Task: estimate the PET-MAD-S 1.6 (machine-learned potential) result for In4Ga2As2PSb3 in C2.
Answer: longitudinal speed of sound in a polycrystal 4.003 km/s, transverse speed of sound in a polycrystal 2.228 km/s and elastic Debye temperature 240.7 K

Q: What does LDA give for the (001) surface of LaTiGe2 in Cmcm (8.3 Å film)?
A: The work function is 3.52 eV.

Task: estimate the HSE result for HfVS4 in Pc.
Answer: largest spin moment on one atom 1.375 μB

Q: What does PBE+D3(BJ) give for the point defect Pb_{Bi} in demicheleite-(Br) (bismuth sulfide bromide) (1 in every 8 substituted)?
A: The substitution energy is 0.89 eV.